Computed values

We ran r2SCAN on the (101) surface of Pd5Cu4 (I4/mmm) (10.1 Å film) and found that its mean nearest-neighbour (NN) spacing is 2.563 Å, its film thickness (nucleus to nucleus) is 8.826 Å and its minimum atomic pair distance r$_{min}$ is 2.491 Å.